DFT results

2H-MoS2 (P63/mmc) with Zr on 4.17% of the Mo sites (7.7×10²⁰ cm⁻³), bulk layered crystal, periodic array of neutral dopants, at the undoped r2SCAN+rVV10 lattice, no spin-orbit coupling by r2SCAN on r2SCAN+rVV10 geometries (remark: not checked against measurements; its carriers just fill a band of the ordered array, and might be free in a random alloy) => valence-band shift ΔE_v relative to the undoped crystal, aligned at the host cores 0.119 eV, Bloch spectral weight of the VB edge 88 %, VBM weight on Zr 2.7 %, E_C(doped) − E_C(undoped) with the host cores aligned 0.039 eV, band-unfolding weight of the CBM state 94 %, Zr contribution to the conduction band minimum 0.3 %
2H-WSe2 (P63/mmc) with Te on 2.08% of the Se sites (6.7×10²⁰ cm⁻³), bulk layered crystal, periodic array of neutral dopants, at the undoped r2SCAN+rVV10 lattice, no spin-orbit coupling by LAK on r2SCAN+rVV10 geometries (remark: not checked against measurements) => valence-band shift ΔE_v relative to the undoped crystal, aligned at the host cores 0.001 eV, Bloch spectral weight of the VB edge 100 %, VBM weight on Te 0.6 %, E_C(doped) − E_C(undoped) with the host cores aligned -0.012 eV, band-unfolding weight of the CBM state 99 %, Te contribution to the conduction band minimum 1.2 %
bulk GaAs (F-43m) in which 3.12% of the arsenic sites are occupied by phosphorus (impurity density 6.9×10²⁰ cm⁻³), periodic array of neutral dopants, at the undoped r2SCAN lattice, no spin-orbit coupling by TASK on r2SCAN geometries (remark: not checked against measurements) => valence-band shift ΔE_v relative to the undoped crystal, aligned at the host cores -0.014 eV, Bloch spectral weight of the VB edge 100 %, VBM weight on P 1.9 %, E_C(doped) − E_C(undoped) with the host cores aligned -0.007 eV, band-unfolding weight of the CBM state 100 %, P contribution to the conduction band minimum 1.7 %
P63mc GaN containing 1.2×10²¹ cm⁻³ of Ti_Ga substitutional defects (2.78% of Ga sites), periodic array of neutral dopants, at the undoped r2SCAN lattice, site symmetry m, no spin-orbit coupling by r²SCAN (remark: not checked against measurements; another form is close in energy, and other methods may prefer it; dopant states pin the Fermi level, so the carrier count is an estimate) => valence-band shift ΔE_v relative to the undoped crystal, aligned at the host cores -0.061 eV, Bloch spectral weight of the VB edge 94 %, VBM weight on Ti 0.6 %, E_v(minority spin) − E_v(majority spin) 0.003 eV, E_C(doped) − E_C(undoped) with the host cores aligned 0.050 eV, band-unfolding weight of the CBM state 98 %
AlP:Zn (F-43m, [Zn] = 1.5×10²¹ cm⁻³, 6.25% of the Al sublattice), periodic array of neutral dopants, at the undoped r2SCAN lattice, no spin-orbit coupling by LAK on r2SCAN geometries (remark: not checked against measurements) => valence-band shift ΔE_v relative to the undoped crystal, aligned at the host cores 0.205 eV, Bloch spectral weight of the VB edge 88 %, VBM weight on Zn 6.0 %, E_C(doped) − E_C(undoped) with the host cores aligned 0.131 eV, band-unfolding weight of the CBM state 98 %, Zn contribution to the conduction band minimum 2.5 %
bulk AlSb (F-43m) in which 3.12% of the antimony sites are occupied by selenium (impurity density 5.4×10²⁰ cm⁻³), periodic array of neutral dopants, at the undoped r2SCAN+rVV10 lattice, no spin-orbit coupling by LAK on r2SCAN geometries (remark: not checked against measurements; its carriers are neither clearly free nor bound) => valence-band shift ΔE_v relative to the undoped crystal, aligned at the host cores -0.057 eV, Bloch spectral weight of the VB edge 97 %, VBM weight on Se 0.8 %
Cl_O-doped Zn2SnO4 (P4122) at 6.25% site fraction, 3.1×10²¹ Cl/cm³, periodic array of neutral dopants, site beside 3 Zn and 1 Sn, at the undoped r2SCAN lattice, no spin-orbit coupling by HSE06 on r2SCAN geometries (remark: not checked against measurements) => valence-band shift ΔE_v relative to the undoped crystal, aligned at the host cores -0.085 eV, Bloch spectral weight of the VB edge 86 %, VBM weight on Cl 2.4 %, E_C(doped) − E_C(undoped) with the host cores aligned -0.300 eV, band-unfolding weight of the CBM state 95 %, Cl contribution to the conduction band minimum 2.7 %
bulk SiGe (F-43m) in which 1.56% of the silicon sites are occupied by oxygen (impurity density 3.7×10²⁰ cm⁻³), ordered alloy, periodic array of neutral dopants, at the undoped r2SCAN lattice, site symmetry 3m, no spin-orbit coupling by r²SCAN (remark: not checked against measurements; another form is close in energy, and other methods may prefer it) => valence-band shift ΔE_v relative to the undoped crystal, aligned at the host cores -0.055 eV, Bloch spectral weight of the VB edge 89 %, VBM weight on O 0.8 %, E_C(doped) − E_C(undoped) with the host cores aligned 0.055 eV, band-unfolding weight of the CBM state 89 %, O contribution to the conduction band minimum 0.7 %
SiGe:Mg (F-43m, [Mg] = 1.5×10²¹ cm⁻³, 6.25% of the Ge sublattice), ordered alloy, periodic array of neutral dopants, at the undoped r2SCAN lattice, no spin-orbit coupling by LAK on r2SCAN geometries (remark: not checked against measurements) => valence-band shift ΔE_v relative to the undoped crystal, aligned at the host cores 0.455 eV, Bloch spectral weight of the VB edge 72 %, VBM weight on Mg 3.3 %, E_C(doped) − E_C(undoped) with the host cores aligned 0.159 eV, band-unfolding weight of the CBM state 94 %, Mg contribution to the conduction band minimum 0.9 %
P63mc AlN containing 1.3×10²¹ cm⁻³ of Sn_Al substitutional defects (2.78% of Al sites), periodic array of neutral dopants, at the undoped r2SCAN lattice, no spin-orbit coupling by HSE06 on r2SCAN geometries (remark: not checked against measurements) => valence-band shift ΔE_v relative to the undoped crystal, aligned at the host cores -0.011 eV, Bloch spectral weight of the VB edge 90 %, VBM weight on Sn 1.4 %, E_v(minority spin) − E_v(majority spin) 0.063 eV
Fd-3m diamond containing 1.4×10²¹ cm⁻³ of substitutional As (0.781% of all C sites), periodic array of neutral dopants, at the undoped r2SCAN lattice, no spin-orbit coupling by TASK on r2SCAN geometries (remark: not checked against measurements) => valence-band shift ΔE_v relative to the undoped crystal, aligned at the host cores -0.006 eV, Bloch spectral weight of the VB edge 99 %, VBM weight on As 1.1 %, E_C(doped) − E_C(undoped) with the host cores aligned -0.130 eV, band-unfolding weight of the CBM state 97 %, As contribution to the conduction band minimum 5.5 %
InAlP2 (P-4m2) with Ge on 12.5% of the Al sites (1.4×10²¹ cm⁻³), ordered alloy, periodic array of neutral dopants, at the undoped r2SCAN lattice, no spin-orbit coupling by r²SCAN (remark: not checked against measurements) => valence-band shift ΔE_v relative to the undoped crystal, aligned at the host cores -0.028 eV, Bloch spectral weight of the VB edge 99 %, VBM weight on Ge 0.7 %, E_v(minority spin) − E_v(majority spin) 0.029 eV, E_C(doped) − E_C(undoped) with the host cores aligned -0.037 eV, band-unfolding weight of the CBM state 99 %
β-Ga2O3 (space group C2/m) doped with 1.6×10²¹ cm⁻³ Ta (4.17% substitution on the Ga sublattice), periodic array of neutral dopants, site beside 6 O, at the undoped r2SCAN lattice, site symmetry m, no spin-orbit coupling by LAK on r2SCAN geometries (remark: not checked against measurements) => valence-band shift ΔE_v relative to the undoped crystal, aligned at the host cores -0.078 eV, Bloch spectral weight of the VB edge 94 %, VBM weight on Ta 0.0 %, E_v(minority spin) − E_v(majority spin) 0.001 eV, E_C(doped) − E_C(undoped) with the host cores aligned -0.022 eV, band-unfolding weight of the CBM state 56 %
bromine-doped 2H-WSe2 (P63/mmc) at a doping concentration of 2.0×10²¹ cm⁻³ (6.25% of Se sites), bulk layered crystal, periodic array of neutral dopants, at the undoped r2SCAN+rVV10 lattice, no spin-orbit coupling by TASK on r2SCAN+rVV10 geometries (remark: not checked against measurements) => valence-band shift ΔE_v relative to the undoped crystal, aligned at the host cores -0.070 eV, Bloch spectral weight of the VB edge 97 %, VBM weight on Br 0.4 %, E_C(doped) − E_C(undoped) with the host cores aligned -0.211 eV, band-unfolding weight of the CBM state 83 %, Br contribution to the conduction band minimum 3.3 %
BP:Sn (F-43m, [Sn] = 2.7×10²¹ cm⁻³, 6.25% of the B sublattice), periodic array of neutral dopants, at the undoped r2SCAN lattice, no spin-orbit coupling by r²SCAN (remark: not checked against measurements) => valence-band shift ΔE_v relative to the undoped crystal, aligned at the host cores 0.073 eV, Bloch spectral weight of the VB edge 89 %, VBM weight on Sn 7.1 %, E_C(doped) − E_C(undoped) with the host cores aligned -0.214 eV, band-unfolding weight of the CBM state 88 %, Sn contribution to the conduction band minimum 9.9 %
Sn-doped anatase TiO2 (I41/amd) with 3.12% of the Ti sites substituted (9.1×10²⁰ cm⁻³), periodic array of neutral dopants, at the undoped r2SCAN lattice, no spin-orbit coupling by r²SCAN (remark: not checked against measurements) => valence-band shift ΔE_v relative to the undoped crystal, aligned at the host cores -0.010 eV, Bloch spectral weight of the VB edge 99 %, VBM weight on Sn 0.1 %, E_C(doped) − E_C(undoped) with the host cores aligned 0.042 eV, band-unfolding weight of the CBM state 92 %, Sn contribution to the conduction band minimum 0.1 %